Task: estimate the HSE06 result for HgBeF4 in No. 63.
Answer: formation enthalpy -2.44 eV atom⁻¹